DFT results

We ran HSE06-D3//r2SCAN+rVV10 on acetylacetone (enol) adsorbed on fluorinated bixbyite In2O3(111), with 3.4 bridging F per nm² (molecularly adsorbed at 0.56 per nm²) (remark: not checked against measurements; at best metastable, as a reacted form is lower in r2SCAN+rVV10; a bond of the surface opens) and found that its E_slab+ads − E_slab − E_ads,free is -1.73 eV.